The neutral Pt vacancy (site 3 of 3) in La4Pt3Zn (Pmm2) (32 atoms per supercell, pure elements as reference) was studied in HSE06 (remark: doubtful: it includes the strain energy of another functional's geometry), where its defect formation energy equals 2.96 eV.

Ta3Pt5 (Cmmm) was studied in r²SCAN+rVV10+SOC, where its calculated band gap equals 0.00 eV.

Within HSE06, hexagonal YGaO3 (P6_3cm) is found to have a calculated largest energy gap near the Fermi level of 4.755 eV and a calculated occupied-unoccupied gap of 4.755 eV.

The (100) surface of V2Pd (P4/nmm) (4.4 Å film) was studied in HSE06, where its work function φ equals 3.96 eV.

Within PBEsol, substitutional Pb on the Bi site in RbLi2BiCl6 (R-3) (substituted fraction x = 1/4) is found to have a ΔE_sub of 0.99 eV.

Within LAK, substitutional Nb on the Pt site (site 1 of 2) in TiSnPt2S8 (P2/m) (substituted fraction x = 1/4) is found to have a calculated largest energy gap near the Fermi level of 0.424 eV and a calculated occupied-unoccupied gap of 0.000 eV.

Within r²SCAN+D3(BJ), YHI2 (R3m) is found to have a directionally averaged hole effective mass (harmonic mean) of 1.430 m_0, a polycrystalline shear modulus in the Voigt-Reuss-Hill approximation of 15.99 GPa, a Hill Young's modulus EH of 39.71 GPa, an elastic stiffness coefficient c11 of 84.98 GPa, an elastic stiffness coefficient c12 of 21.25 GPa and an elastic stiffness coefficient c13 of 5.74 GPa.

The neutral Se vacancy (site 1 of 3) in Pb7S2Se5 (C2/m) (42 atoms per supercell, pure elements as reference) was studied in vdW-DF3-opt1 (remark: doubtful: it includes the strain energy of another functional's geometry), where its defect formation energy equals 2.35 eV.

Within PET-OMat-S (machine-learned potential), a (1 0 1)-oriented surface of Nb4GaSb2 (I4/mcm) (film thickness 11.2 Å) is found to have a specific surface energy of 1.54 J/m².

A (0 0 1)-oriented surface of MnAu2Ag6 (C2/m) (film thickness 12.1 Å) was studied in r²SCAN+rVV10, where its density of electronic states g(E) within roughly 0.2 eV on either side of the Fermi level equals 0.288 states/eV per atom, its spin polarization near EF equals -8.53 % and its largest local magnetic moment (spin contribution) equals 4.415 μB.

A (1 0 0)-oriented surface of RhPd3 (I4/mmm) (film thickness 7.7 Å) was studied in PBEsol, where its mean nearest-neighbour (NN) spacing equals 2.659 angstrom, its height difference between the highest and lowest nuclei in the film equals 5.761 angstrom and its minimum distance between any two atoms equals 2.620 angstrom.

Within MACE-MPA-0 (machine-learned potential), the neutral Cu vacancy (6-fold site) in Cu2ZnO4 (R3m) (28 atoms per supercell, pure elements as reference) is found to have a defect formation energy of 3.89 eV.